| crystal | symmetry | case | functional | remark | result |
|---|---|---|---|---|---|
| Sb3Te5 | P2/c | - | r2SCAN+rVV10 | - | net spin moment 0.00 Bohr magnetons per atom |
| TaMnCo2 | Fm-3m | - | r2SCAN | - | bulk modulus B0 203 GPa |
| (2 0 1)-oriented Mn2IrPtAlSi surface | P21/m | - | r2SCAN | - | work function 4.40 eV |
| (1 0 0)-oriented PdTiO4 surface | Cmmm | - | r2SCAN | - | work function 7.11 eV |
| (0 1 1)-oriented ScMoO4F surface | Pnma | - | r2SCAN | - | E_surf 0.50 J/m2 |
| KLi3Ti2F12 | P312 | start: r²SCAN | derived from DFT (r2SCAN) | - | r²SCAN bandgap before the G₀W₀ correction 4.64 eV |
| Zr2Be2SiB | P-62m | - | r2SCAN | - | formation enthalpy -0.68 eV per atom |
| Cu8Cr4Ge7O24 | P2/m | - | r2SCAN+U | - | average volume per atom 10.4 Å³ per atom |
| Ag2TaSbO6 | Imm2 | - | r2SCAN | - | formation enthalpy -1.67 eV per atom |
| Ta2Mn3Ge | P63/mmc | - | r2SCAN | - | bulk modulus B0 180 GPa |
| Al3TiO6 | P2/c | - | r2SCAN | - | net spin moment 0.00 Bohr magnetons per atom |
| Y5C3P | C2/m | - | r2SCAN | the magnetic order is undecided | net spin moment 0.11 Bohr magnetons per atom |
| (0 1 0)-oriented RhPS surface | Pca21 | - | r2SCAN+rVV10 | - | ionisation energy 5.68 eV |
| BaFe2GeSe6 | P1 | - | r2SCAN+rVV10 | - | formation enthalpy -0.78 eV per atom |
| Ba2La2NiAs4 | P21/c | - | r2SCAN | - | formation enthalpy -1.35 eV per atom |
| Ga3S4 | P1 | - | r2SCAN+rVV10 | - | formation enthalpy -0.77 eV per atom |